1. ScTa3N6 (Pmn21): DFT-r2SCAN density 9.95 g/cm³, energy above competing phases 115 meV/atom, cohesive energy 7.00 eV/atom
2. Hf5Fe2Cu (R-3m): DFT-r2SCAN density 10.79 g/cm³, energy above competing phases 618 meV/atom, cohesive energy 5.16 eV/atom, states at Fermi level 0.68 per eV per atom
3. Ru7C (P-6m2): DFT-r2SCAN density 11.84 g/cm³, energy above competing phases 202 meV/atom, cohesive energy 6.26 eV/atom, states at Fermi level 0.93 per eV per atom
4. CuMgAlTe3 (P222): r2SCAN+rVV10 density 4.75 g/cm³, energy above competing phases 24 meV/atom, cohesive energy 3.45 eV/atom